Calculations on InB$_2$N$_3$ (space group P3m1) (ε_[0001] = -3.6%, uniaxial) with PW91 yield a direction-averaged hole mass m$_h$ (harmonic mean) of 1.045 m₀, a total energy per atom referenced to zero strain of 22.53 meV/atom and an applied uniaxial stress (σ > 0 for tension) of -23.05 GPa.
Calculations on ordered Sn$_{0.25}$Ge$_{0.25}$Si$_{0.5}$O$_2$ (space group Imm2) with PBEsol yield a direction-averaged hole mass m$_h$ (harmonic mean) of 1.340 m₀.
Calculations on ordered W$_{0.75}$Mo$_{0.25}$Se$_2$ (space group Imm2) with PBE yield a direction-averaged hole mass m$_h$ (harmonic mean) of 0.831 m₀.
With rev-vdW-DF2, we obtain for ordered W$_{0.5}$Mo$_{0.5}$O$_2$ (space group Cm) (at 4 gigapascals) a direction-averaged hole mass m$_h$ (harmonic mean) of 0.419 m₀.
With PBE, we obtain for ditantalum pentoxide (space group Cmmm) (strained +1.5% in shear between [010] and [100]) (remark: doubtful) a direction-averaged hole mass m$_h$ (harmonic mean) of 2.006 m₀.
With LDA, we obtain for LaYScBiO$_6$ (space group Pm) a direction-averaged hole mass m$_h$ (harmonic mean) of 2.246 m₀.
With LDA, we obtain for MgCdZn$_4$O$_6$ (space group P3m1) (ε_[1$\bar{1}$00] = +1.5%, uniaxial) (remark: doubtful: the gap is so narrow that the bands may be inverted) a direction-averaged hole mass m$_h$ (harmonic mean) of 0.482 m₀.
Calculations on boron nitride (space group P6$_3$/mmc) (ε$_{biax}$ = -1% in the (0001) plane) with rVV10 (remark: doubtful) yield a direction-averaged hole mass m$_h$ (harmonic mean) of 1.144 m₀.
Calculations on an atomically thin sheet of SnBiSbTe$_4$ (in-plane ε$_{xx}$ = ε$_{yy}$ = +1.5%) with PBE yield a direction-averaged hole mass m$_h$ (harmonic mean) of 0.567 m₀, a total energy per atom referenced to zero strain of 3.113 meV/atom and a mean normal membrane stress (tension positive) of 1.349 N/m.
Calculations on pre-perovskite lead(II) titanate (biaxially strained by +1.5% in the (001) plane, cell otherwise fixed) with PBE yield a direction-averaged hole mass m$_h$ (harmonic mean) of 1.179 m₀, a total energy per atom referenced to zero strain of 1.503 meV/atom and an avg. in-plane stress (+ = tension) of 1.344 GPa.
With rev-vdW-DF2, we obtain for an atomically thin sheet of ordered Sn$_{0.5}$Ge$_{0.5}$Se (in-plane ε$_{xx}$ = ε$_{yy}$ = +2.4%) a direction-averaged hole mass m$_h$ (harmonic mean) of 0.374 m₀, a total energy per atom referenced to zero strain of 7.134 meV/atom and a mean normal membrane stress (tension positive) of 1.981 N/m.
With PBEsol, we obtain for YLu$_3$Ni$_4$Sb$_4$ (space group P$\bar{4}$3m) (at 12 gigapascals) (remark: doubtful: the gap is so narrow that the bands may be inverted) a direction-averaged hole mass m$_h$ (harmonic mean) of 0.284 m₀.
With r2SCAN, we obtain for Ag2TaNbO6 (space group R3) a direction-averaged hole mass m$_h$ (harmonic mean) of 1.832 m₀.
With LDA, we obtain for ordered Zr$_{0.75}$Ti$_{0.25}$O$_2$ (space group P4/mmm) a direction-averaged hole mass m$_h$ (harmonic mean) of 0.645 m₀.
Calculations on ZrSiC$_2$ (space group P3m1) (ε$_{biax}$ = +1.6% in the (0001) plane) with r2SCAN yield a direction-averaged hole mass m$_h$ (harmonic mean) of 1.458 m₀, a total energy per atom referenced to zero strain of 6.871 meV/atom and an avg. in-plane stress (+ = tension) of 5.019 GPa.
Calculations on Pb2TiSnO6 (space group P4/mmm) with PBEsol+U (remark: doubtful) yield a direction-averaged hole mass m$_h$ (harmonic mean) of 1.465 m₀.
Calculations on Cd3ZnS3Se (space group Ima2) with LDA yield a direction-averaged hole mass m$_h$ (harmonic mean) of 0.244 m₀.
Calculations on AlB$_5$N$_3$P$_3$ (space group Cm) with r2SCAN (remark: doubtful) yield a direction-averaged hole mass m$_h$ (harmonic mean) of 0.413 m₀.
Calculations on Ca$_4$PSbO (space group I4mm) (ε$_{biax}$ = -0.8% in the (001) plane) with PBE+D3(BJ) yield a direction-averaged hole mass m$_h$ (harmonic mean) of 0.326 m₀, a total energy per atom referenced to zero strain of 1.296 meV/atom and an avg. in-plane stress (+ = tension) of -1.127 GPa.
With PBE, we obtain for Sn$_3$PO$_4$F$_3$ (space group R3) (remark: doubtful) a direction-averaged hole mass m$_h$ (harmonic mean) of 4.038 m₀.
With PBE+D3(BJ), we obtain for Ga$_2$Al$_4$As$_3$Sb$_3$ (space group Cm) (ε$_{biax}$ = -1.5% in the (100) plane) (remark: doubtful) a direction-averaged hole mass m$_h$ (harmonic mean) of 0.150 m₀.
Calculations on GeWO$_5$ (space group I4mm) with r2SCAN (remark: doubtful) yield a direction-averaged hole mass m$_h$ (harmonic mean) of 1.405 m₀.
With PBEsol, we obtain for YIn$_2$AlO$_6$ (space group R3) (in the ScIn$_2$AlO$_6$ lattice) (remark: doubtful) a direction-averaged hole mass m$_h$ (harmonic mean) of 3.239 m₀.
Calculations on ScAlN2 (space group P4/mmm) with PBEsol yield a direction-averaged hole mass m$_h$ (harmonic mean) of 0.270 m₀, a G$_H$ of 178.0 GPa, an E$_{Hill}$ of 423.3 GPa, an elastic stiffness constant C$_{11}$ of 487.6 GPa and an elastic stiffness constant C$_{12}$ of 63.97 GPa.
With PBE+D3(BJ), we obtain for Al$_6$P$_2$As$_3$Sb (space group Cm) (under uniaxial strain of +1.6% in the [001] direction, other dimensions fixed) a direction-averaged hole mass m$_h$ (harmonic mean) of 0.280 m₀.
With LDA, we obtain for InAl$_2$Sb$_2$As (space group Imm2) a direction-averaged hole mass m$_h$ (harmonic mean) of 0.125 m₀.
Calculations on β-BiI (space group C2/m) (+4.5% biaxial strain in the (001) plane) with revPBE+D3 yield a direction-averaged hole mass m$_h$ (harmonic mean) of 0.566 m₀, a total energy per atom referenced to zero strain of 22.64 meV/atom and an avg. in-plane stress (+ = tension) of 1.714 GPa.
Calculations on anti-Ruddlesden–Popper Ba$_4$As$_2$O (space group I4/mmm) with PBE yield a direction-averaged hole mass m$_h$ (harmonic mean) of 0.252 m₀.
With WC, we obtain for NiZnTi$_2$O$_6$ (space group R3) (under uniaxial strain of -3% in the [1$\bar{1}$00] direction, other dimensions fixed) (remark: doubtful) a direction-averaged hole mass m$_h$ (harmonic mean) of 2.071 m₀.
With PBE+D3(BJ), we obtain for ordered InSe$_{0.75}$S$_{0.25}$ (space group P3m1) a direction-averaged hole mass m$_h$ (harmonic mean) of 0.173 m₀, a G$_H$ of 13.93 GPa, an E$_{Hill}$ of 35.78 GPa, an elastic stiffness constant C$_{11}$ of 66.38 GPa and an elastic stiffness constant C$_{12}$ of 21.99 GPa.
With r2SCAN, we obtain for Zn$_3$S$_2$Se (space group Cm) a direction-averaged hole mass m$_h$ (harmonic mean) of 0.442 m₀.
With PBE, we obtain for ordered Ba$_{0.5}$Sr$_{0.5}$ZrO$_3$ (space group P4/mmm) (ε$_{biax}$ = -4.5% in the (001) plane) (remark: doubtful) a direction-averaged hole mass m$_h$ (harmonic mean) of 1.206 m₀.